Q: What does HSE06 give for AlCuCo (space group I4mm) (ε_[100] = +1.5%, uniaxial)?
A: The average DOS within approximately ±0.2 eV of the Fermi level is 0.268 states/eV per atom and the ⟨v<sub>F</sub>⟩ is 7.423 10⁵ m/s.

Task: estimate the MVS result for GaNbTaC (space group Pm).
Answer: average DOS within approximately ±0.2 eV of the Fermi level 0.334 states/eV per atom

Task: estimate the optPBE-vdW result for Ru<sub>4</sub>CrV<sub>5</sub> (space group P4/mmm).
Answer: average DOS within approximately ±0.2 eV of the Fermi level 1.290 states/eV per atom

Q: What does OFR2 give for SnGePb<sub>6</sub> (space group Pmm2) (under an applied pressure of 1.5 GPa)?
A: The average DOS within approximately ±0.2 eV of the Fermi level is 0.254 states/eV per atom.

Task: estimate the r2SCAN result for SnAgAs (space group C2) (lattice parameters set to AuSnAs values).
Answer: average DOS within approximately ±0.2 eV of the Fermi level 0.121 states/eV per atom

Task: estimate the rVV10 result for tantalum(IV) sulfide (TaS<sub>2</sub>) (space group R-3m).
Answer: average DOS within approximately ±0.2 eV of the Fermi level 0.546 states/eV per atom, G<sub>VRH</sub> 26.56 GPa, aggregate Young's modulus Y (VRH) 67.43 GPa, C11 157.3 GPa, C12 35.12 GPa and C13 14.59 GPa

Task: estimate the PBEsol result for vanadium(II) selenide (VSe) (space group P6<sub>3</sub>/mmc) (ε_[1-100] = +0.8%, uniaxial) (remark: not the ground state).
Answer: average DOS within approximately ±0.2 eV of the Fermi level 0.954 states/eV per atom, ⟨v<sub>F</sub>⟩ 2.234 10⁵ m/s, spin polarization near E<sub>F</sub> 44.53 %, maximum spin magnetic moment on a single atom 1.733 μ_B, strain energy E<sub>s</sub> 0.130 meV/atom and axial stress under uniaxial loading (tensile positive) 0.527 GPa

Q: What does r2SCAN+rVV10 give for Co<sub>5</sub>Ge<sub>2</sub>Si<sub>3</sub> (space group P2/m)?
A: The average DOS within approximately ±0.2 eV of the Fermi level is 0.394 states/eV per atom, the spin polarization near E<sub>F</sub> is -28.09 % and the maximum spin magnetic moment on a single atom is 0.859 μ_B.

Task: estimate the WC result for Hf4Fe3Rh (space group Pmmm).
Answer: average DOS within approximately ±0.2 eV of the Fermi level 0.641 states/eV per atom, spin polarization near E<sub>F</sub> 48.76 % and maximum spin magnetic moment on a single atom 0.505 μ_B

Task: estimate the TM result for RhNi<sub>2</sub>Cr (space group P4/mmm).
Answer: average DOS within approximately ±0.2 eV of the Fermi level 1.214 states/eV per atom, ⟨v<sub>F</sub>⟩ 2.491 10⁵ m/s, spin polarization near E<sub>F</sub> 59.41 % and maximum spin magnetic moment on a single atom 2.238 μ_B

Task: estimate the LDA result for Sc3TiSn2N2 (space group P3m1).
Answer: average DOS within approximately ±0.2 eV of the Fermi level 0.406 states/eV per atom

Q: What does BEEF-vdW give for Sn<sub>4</sub>Ag<sub>3</sub>AuBa<sub>2</sub> (space group P-4m2)?
A: The average DOS within approximately ±0.2 eV of the Fermi level is 0.562 states/eV per atom.

Q: What does PBEsol give for CeRu2CP (space group Cmcm) (+2.25% biaxial strain in the (001) plane) (remark: doubtful: the average over energy may be far from the value at the Fermi level itself, and can even change the other way)?
A: The average DOS within approximately ±0.2 eV of the Fermi level is 1.240 states/eV per atom.

Q: What does TM give for Al<sub>4</sub>IrRh<sub>3</sub> (space group P4/mmm)?
A: The average DOS within approximately ±0.2 eV of the Fermi level is 0.274 states/eV per atom.

Q: What does r2SCAN give for Ti<sub>2</sub>Al<sub>3</sub>Ta<sub>2</sub> (space group R-3m)?
A: The average DOS within approximately ±0.2 eV of the Fermi level is 0.835 states/eV per atom.

Q: What does r2SCAN+rVV10 give for MnCoO<sub>2</sub>F<sub>2</sub> (space group Cmmm) (lattice parameters set to CrMnO<sub>2</sub>F<sub>2</sub> values) (remark: doubtful)?
A: The average DOS within approximately ±0.2 eV of the Fermi level is 0.311 states/eV per atom and the spin polarization near E<sub>F</sub> is 10.85 %.

Q: What does TPSS give for AuBaP (space group P-6m2)?
A: The average DOS within approximately ±0.2 eV of the Fermi level is 0.134 states/eV per atom.

Q: What does r2SCAN give for Mg<sub>5</sub>Sc (space group Cm) (under an applied pressure of 1 GPa)?
A: The average DOS within approximately ±0.2 eV of the Fermi level is 0.626 states/eV per atom.

Task: estimate the WC result for AlCu<sub>2</sub>Ti (space group P6<sub>3</sub>/mmc).
Answer: average DOS within approximately ±0.2 eV of the Fermi level 0.445 states/eV per atom

Task: estimate the PBEsol result for SnCaS<sub>3</sub> (space group Pm-3m) (under an applied pressure of 12 GPa).
Answer: average DOS within approximately ±0.2 eV of the Fermi level 0.328 states/eV per atom, G<sub>VRH</sub> 38.76 GPa, aggregate Young's modulus Y (VRH) 104.5 GPa, C11 234.0 GPa, C12 55.66 GPa and C44 20.45 GPa

Task: estimate the BEEF-vdW result for Zr<sub>6</sub>GeP<sub>2</sub> (space group P-62m).
Answer: average DOS within approximately ±0.2 eV of the Fermi level 0.328 states/eV per atom

Task: estimate the LAK result for Ni<sub>3</sub>Sb (space group P6<sub>3</sub>/mmc) (under an applied pressure of 20 GPa).
Answer: average DOS within approximately ±0.2 eV of the Fermi level 0.648 states/eV per atom

Task: estimate the r2SCAN result for Al<sub>2</sub>Pd (space group Fm-3m) (under an applied pressure of 16 GPa).
Answer: average DOS within approximately ±0.2 eV of the Fermi level 0.344 states/eV per atom and ⟨v<sub>F</sub>⟩ 11.40 10⁵ m/s

Q: What does HSE06 give for Sn<sub>3</sub>Se<sub>4</sub> (space group C2/m) ((001) biaxial strain, ε = -2%)?
A: The average DOS within approximately ±0.2 eV of the Fermi level is 0.305 states/eV per atom.